Simulation summary

ordered In0.2Al0.8Sb (space group I-4, no. 82) | r2SCAN meta-GGA | hole effective mass m_h* harmonically averaged over directions: 0.183 m₀
Ti4GaGeN2 (space group P-6m2), Zn substituting for Ga, 1 in 4 | DFT (PBEsol) | substitutional energy: 0.70 eV
Cd4Zn4S7Te (space group Pm, no. 6), Te(Cd) (q = 0) center (site 4 of 4), 32-atom supercell | DD-r2SCANH | theoretical largest gap near E_F: 1.957 eV | theoretical energy gap between occupied and unoccupied states: 1.957 eV
LiCaAs (space group P4/nmm, no. 129), (001)-oriented surface, film 13.7 angstroms in thickness | DFT (PBEsol) | E_vac − E_VBM: 2.60 eV
V2MnPd8, film, in (100) orientation,, approximately 13 Å thick, indexed in the ordered unit cell, with Au on the outermost Pd sites | HSE12s | theoretical band gap: 0.00 eV
Ni2Pt2TiSi3 (space group P2, no. 3) | SOGGA | density of states within about 0.4 eV of the Fermi energy: 0.559 states/eV per atom
Na2Cu3Ge4O12 (space group P-1, no. 2), Sb(Ge) center (5-fold site), substituted fraction x = 1/8 | r2SCAN meta-GGA (remark: not the ground state; doubtful: the cells may differ in a second way, such as a distortion that only some of them made, so their differences needn't come from the stated change) | theoretical largest gap near E_F: 0.921 eV | theoretical energy gap between occupied and unoccupied states: 0.000 eV
NiInSn (space group F-43m) | DFT-LDA | mean atomic volume: 18.7 Å3/atom
MgScRhPt (space group F-43m, no. 216), (110)-oriented surface, film 4.5 angstroms in thickness | r2SCAN meta-GGA | ⟨d_NN⟩: 2.621 angstrom | vertical distance between the film's topmost and bottommost nuclei: 2.530 angstrom | shortest interatomic distance: 2.562 angstrom
Hf7TiC2N2 (space group Pmm2, no. 25), Zr(Hf) center (site 4 of 5), substituted fraction x = 1/21 | r2SCAN meta-GGA | lattice parameter along the a axis: 3.273 angstrom | b-axis lattice constant: 7.608 angstrom | length of lattice vector c: 7.465 angstrom | mean distance between the dopant and its 3 nearest neighbours: 2.242 angstrom | volumetric strain based on volume per atom: 0.237 %
RhCo5Pt2 (space group I4/mmm), neutral Rh-on-Co antisite (next to 6 Co, 4 Pt and 2 Rh), 32-atom cell, from the pure elements | r2SCAN meta-GGA | formation enthalpy: 0.30 eV
BaCu2O2 (space group I41/amd, no. 141), K(Ba) center, substituted fraction x = 1/6 | r2SCAN meta-GGA | lattice parameter along the a axis: 5.755 angstrom | length of lattice vector c: 9.966 angstrom | mean distance between the dopant and its 6 nearest neighbours: 2.913 angstrom | volumetric strain based on volume per atom: 0.117 %
TiAu2 (space group I4/mmm, no. 139), Fe(Au) center, substituted fraction x = 1/18 | r2SCAN+rVV10 (remark: doubtful) | density of states within about 0.4 eV of the Fermi energy: 0.491 states/eV per atom | spin polarization near E_F: 7.56 % | total spin magnetic moment of the cell: 2.024 Bohr magnetons | largest single-site spin moment (m_max): 2.594 Bohr magnetons
ZrIn2Al (space group I4/mmm, no. 139) | DFT (PBEsol) | density of states within about 0.2 eV of the Fermi energy: 0.344 states/eV per atom | Fermi velocity averaged over the Fermi surface: 6.291 10⁵ m/s | VRH shear modulus G: 65.33 GPa | VRH Young's modulus: 159.4 GPa | stiffness matrix element C11: 163.2 GPa | stiffness matrix element C12: 82.66 GPa
BaSr2In3 (space group P4/mmm, no. 123) | PET-OMat-S (machine-learned potential) (remark: doubtful: it relaxed to a cell whose proportions differ from the given one's by over 8%) | mean atomic volume: 35.6 Å3/atom
Rb2SrCaAs2 (space group P-4m2), Si substituting for As, 1 in 8 | r2SCAN+D3(BJ) | theoretical largest gap near E_F: 0.491 eV | theoretical energy gap between occupied and unoccupied states: 0.491 eV
Zn8S3Se2Te3 (space group Pm, no. 6), V(Te) (q = 0) center (site 3 of 3), 32-atom supercell | HSE06 hybrid DFT | theoretical largest gap near E_F: 1.886 eV | theoretical energy gap between occupied and unoccupied states: 1.886 eV
YZn2Ge2 (space group Cmcm, no. 63), (001)-oriented surface, film 7.9 angstroms in thickness | mBEEF | density of states within about 0.2 eV of the Fermi energy: 0.497 states/eV per atom
NbGeTe4, sheet | r2SCAN meta-GGA | density of states within about 0.4 eV of the Fermi energy: 0.355 states/eV per atom
Ba2PdAg3Sb4 (space group P-4m2, no. 115), H(i) (q = 0) center, 30-atom supercell | OFR2 (remark: doubtful) | density of states within about 0.4 eV of the Fermi energy: 0.370 states/eV per atom
InGa2AsSb2 (space group Pm, no. 6) | r2SCAN meta-GGA | lattice parameter along the a axis: 7.499 angstrom | b-axis lattice constant: 4.333 angstrom | length of lattice vector c: 10.62 angstrom
Hf2TiVN4 (space group R-3m, no. 166), (11-20)-oriented surface, film 7.7 angstroms in thickness | DFT (PBEsol) | WF: 3.41 eV
Hf2TaC2N (space group P3m1), (11-20) surface, 9.6 Å film | DFT (PBEsol) | surface formation energy: 3.41 J m-2
K3YCl6 (space group R-3, no. 148) | DFT (PBEsol) | stiffness matrix element C44: 6.84 GPa | Hill-averaged Poisson ratio: 0.328 | v_L (polycrystal): 3.374 km s⁻¹ | transverse wave speed c_T in a polycrystalline solid: 1.708 km s⁻¹ | θ_D from elastic constants: 179.6 K